First-principles data

[HSE06 on r2SCAN+rVV10 geometries] 5-layer stack of WS2 in AbA CaC BcB AbA BaB stacking, site letters run upward through the stack, cations lowercase and anions uppercase (remark: not checked against measurements): mean electrostatic potential at layer 2's atoms minus layer 1's (from the bottom) = 54.8 mV, mean electrostatic potential at layer 3's atoms minus layer 2's (from the bottom) = 49.9 mV, mean electrostatic potential at layer 4's atoms minus layer 3's (from the bottom) = 49.0 mV, mean electrostatic potential at layer 5's atoms minus layer 4's (from the bottom) = -6.4 mV
[optB86b-vdW] 5-layer stack of H-MoTe2 in AbA BcB CaC AbA BcB stacking, site letters run upward through the stack, cations lowercase and anions uppercase (remark: not checked against measurements): mean electrostatic potential at layer 2's atoms minus layer 1's (from the bottom) = -46.8 mV, mean electrostatic potential at layer 3's atoms minus layer 2's (from the bottom) = -57.4 mV, mean electrostatic potential at layer 4's atoms minus layer 3's (from the bottom) = -57.4 mV, mean electrostatic potential at layer 5's atoms minus layer 4's (from the bottom) = -63.9 mV
[rev-vdW-DF2 with spin-orbit coupling] 5-layer stack of BN in Ab Bc Ca Ab Ba stacking, site letters run upward through the stack, cations lowercase and anions uppercase (remark: not checked against measurements): mean electrostatic potential at layer 2's atoms minus layer 1's (from the bottom) = 163.0 mV, mean electrostatic potential at layer 3's atoms minus layer 2's (from the bottom) = 142.9 mV, mean electrostatic potential at layer 4's atoms minus layer 3's (from the bottom) = 138.0 mV, mean electrostatic potential at layer 5's atoms minus layer 4's (from the bottom) = -24.3 mV
[rev-vdW-DF2 with spin-orbit coupling] stack of α-In2Se3-type In2S3 (fourfold side up), α-In2Se3-type In2S3 (fourfold side down) and α-In2Se3-type In2S3 (fourfold side down) (bottom to top) in AcBbA BcCaB CaAbC stacking, site letters run upward through the stack, cations lowercase and anions uppercase (remark: not checked against measurements; rough, as the gap is nearly or fully closed): mean electrostatic potential at layer 2's atoms minus layer 1's (from the bottom) = 132.3 mV, mean electrostatic potential at layer 3's atoms minus layer 2's (from the bottom) = -1144.2 mV
[rev-vdW-DF2 with spin-orbit coupling] 5-layer stack of GaSe in AbbA BccB AbbA BccB AbbA stacking, site letters run upward through the stack, cations lowercase and anions uppercase (remark: not checked against measurements): mean electrostatic potential at layer 2's atoms minus layer 1's (from the bottom) = -13.2 mV, mean electrostatic potential at layer 3's atoms minus layer 2's (from the bottom) = 27.6 mV, mean electrostatic potential at layer 4's atoms minus layer 3's (from the bottom) = -27.6 mV, mean electrostatic potential at layer 5's atoms minus layer 4's (from the bottom) = 13.2 mV
[DFT (LDA)] MoSe2 with 4 layers stacked AbA, CaC, AcA, CaC from the bottom up, site letters run upward through the stack, cations lowercase and anions uppercase (remark: not checked against measurements): mean electrostatic potential at layer 2's atoms minus layer 1's (from the bottom) = 78.7 mV, mean electrostatic potential at layer 3's atoms minus layer 2's (from the bottom) = 1.0 mV, mean electrostatic potential at layer 4's atoms minus layer 3's (from the bottom) = -13.6 mV
[optB86b-vdW] stack of α-In2Se3 (fourfold side up), α-In2Se3 (fourfold side down) and α-In2Se3 (fourfold side down) (bottom to top) in AcBbA CbBaC AbBcA stacking, site letters run upward through the stack, cations lowercase and anions uppercase (remark: not checked against measurements; rough, as the gap is nearly or fully closed): mean electrostatic potential at layer 2's atoms minus layer 1's (from the bottom) = 158.1 mV, mean electrostatic potential at layer 3's atoms minus layer 2's (from the bottom) = -816.8 mV
[rev-vdW-DF2 with spin-orbit coupling] 5-layer stack of WSe2 in AbA BaB CbC BcB CbC stacking, site letters run upward through the stack, cations lowercase and anions uppercase (remark: not checked against measurements): mean electrostatic potential at layer 2's atoms minus layer 1's (from the bottom) = 10.7 mV, mean electrostatic potential at layer 3's atoms minus layer 2's (from the bottom) = 51.0 mV, mean electrostatic potential at layer 4's atoms minus layer 3's (from the bottom) = 0.4 mV, mean electrostatic potential at layer 5's atoms minus layer 4's (from the bottom) = -9.3 mV
[r2SCAN+rVV10] 5-layer stack of MoS2 in AbA BcB CbC AcA CaC stacking, site letters run upward through the stack, cations lowercase and anions uppercase (remark: not checked against measurements): mean electrostatic potential at layer 2's atoms minus layer 1's (from the bottom) = -47.4 mV, electron transfer upward from layer 1 to layer 2 = 1.70 ×10¹² cm⁻², mean electrostatic potential at layer 3's atoms minus layer 2's (from the bottom) = 0.3 mV, electron transfer upward from layer 2 to layer 3 = 0.00 ×10¹² cm⁻², mean electrostatic potential at layer 4's atoms minus layer 3's (from the bottom) = 55.5 mV, electron transfer upward from layer 3 to layer 4 = -1.77 ×10¹² cm⁻²
[rev-vdW-DF2 with spin-orbit coupling] 3-layer stack of MoSi2N4 in AbBcBbA CaAbAaC AbBcBbA stacking, site letters run upward through the stack, cations lowercase and anions uppercase (remark: not checked against measurements): mean electrostatic potential at layer 2's atoms minus layer 1's (from the bottom) = -128.4 mV, mean electrostatic potential at layer 3's atoms minus layer 2's (from the bottom) = 128.4 mV
[rev-vdW-DF2 with spin-orbit coupling] a 4-layer stack of InSe in AbbA BccB CbbC AccA stacking, sites lettered from the bottom, anions in capitals (remark: not checked against measurements): mean electrostatic potential at layer 2's atoms minus layer 1's (from the bottom) = 8.2 mV, mean electrostatic potential at layer 3's atoms minus layer 2's (from the bottom) = 0.0 mV, mean electrostatic potential at layer 4's atoms minus layer 3's (from the bottom) = -8.2 mV